We ran PBEsol+DMFT on strontium hafnium molybdenum oxide (Sr2HfMoO6) in Fm-3m (keeping the Ba2HfMoO6 lattice) and found that its largest lasting magnetic moment of any d shell in the paramagnetic regime is 1.670 μB and its largest instantaneous d-electron local moment is 2.109 μB. We ran HSE06 hybrid DFT on Pt2CoPdNi4Si4 in Amm2 ((001) biaxial strain, ε_∥ = +1%, ε_⊥ = 0) and found that its theoretical band gap E_g is 0.00 eV.